SiIBr2 (#12); HSE06+D3; mean distance from the Si site to its 4 nearest neighbours: 2.294 Å
SiS2 (#14); r2SCAN+rVV10; mean distance from the Si site to its 4 nearest neighbours: 2.137 Å
Sr2Ba2SiGeS8 (#6); HSE; mean distance from the Si site to its 4 nearest neighbours: 2.120 Å